{"formula": "RhSnCl5 (rhodium tin chloride)", "sg": "P2_1, monoclinic", "case": "Sn-site In", "xc": "r2SCAN+rVV10, against HSE06's band edges", "remark": "relaxed again to a volume 9% smaller than its try's", "defect's donor level, below the conduction-band bottom [eV]": 1.44, "defect's acceptor level, above the valence-band top [eV]": 1.79, "defect's deepest level, from the nearer band edge [eV]": 1.44, "peak energy of the acceptor's emission [eV]": 1.53, "defect's classical barrier to capture [eV]": 2.89}